Computed values

O vacancy with added 2 H near the interface of SiO2 on Si(001) (model 3), 0.4 Å from interface 1 on the amorphous SiO2 side / r2SCAN (remark: one site in one model; this method missed its lab check) / length of the Si-H bond, charge 0 1.470 Å / ν̃_harm(Si-H), charge state 0 2318 cm^-1 / anharmonic ν(Si-H), q = 0 2262 cm^-1 / harmonic Si–D stretching frequency, charge state 0 1668 cm^-1 / Si-D local vibrational mode (LVM) frequency with anharmonic correction, charge state 0 1639 cm^-1